## Zn-doped tetragonal (P42/nmc) ZrO2 with Zn on 3.12% of cation sites and compensating vacancies on 1.56% of O sites, in-plane lattice fixed to the polar phase's (111) plane at -2% biaxial strain, most stable orientation of this phase, one Zr31ZnO63 special quasirandom structure
DFT-r2SCAN results
remark: not checked against measurements
calculated energy gap (counting any defect levels): 4.42 eV

## polar Pca2₁ phase of HfO2 with 6.25 cat.% Sr and compensating vacancies on 3.12% of O sites, (111) film with εxx = εyy = -2% in the film plane, one Hf30Sr2O62 SQS supercell, homogeneous reversal via space group Pbcm, O atoms traversing the cation planes
HSE06 on r2SCAN+rVV10 geometries results
calculated energy gap (at the transition state): 5.05 eV